Simulation summary

With rev-vdW-DF2, we obtain for MoO on O-precovered Mo(110) (10.7 O/nm²) (slab cell with a surface area of 1.12 nm²) (remark: the layer rearranges into a higher form than its reference, and a lower one may exist; an adsorbed state may be short-lived; the layer has a lower arrangement that the search missed) a Bader net charge Q_ads of -0.53 e, an adsorption-induced work function change of -0.44 eV and a highest-frequency harmonic mode of the adsorbate of 532 cm^-1. With transition-state theory on rev-vdW-DF2//r²SCAN+rVV10, we obtain for dicarbonyl(cyclopentadienyl)cobalt adsorbed on methylated amorphous SiO2 (a model of SiOCH), with 2.8 Si-CH3 and 1.4 OH per nm² (1.45 nm² cell) (remark: not checked against measurements; one patch of a glass that a learned potential made; the slab may have a lower form) an Arrhenius parameter Ea of molecular desorption at 250 °C of 0.51 eV, a log10 k_des (k_des in s⁻¹) for desorption of the intact molecule at 150 °C of 11.4 and a log10 k_des (k_des in s⁻¹) for desorption of the intact molecule at 250 °C of 12.6. With RPBE//rev-vdW-DF2, we obtain for the reaction of adsorbed cyclo[C(CH₂)CHCHCHCH] with adsorbed O to adsorbed cyclo[C(CH₂)CCHCHCH] and OH on Pt(111) (remark: not checked against measurements) a reaction energy for separately adsorbed reactants and products of 0.83 eV. With PBEsol, we obtain for Hf on Ni's site in NiAl in Pm-3m (remark: not checked against measurements) a ΔEf relative to the most stable Hf site (Ni-rich limit set by E_f = 0 for a native defect) of 3.04 eV, a ΔEf relative to the most stable Hf site (Al-rich limit set by E_f = 0 for a native defect) of 1.05 eV and a ΔEf relative to the most stable Hf site (midpoint chemical potentials) of 2.04 eV.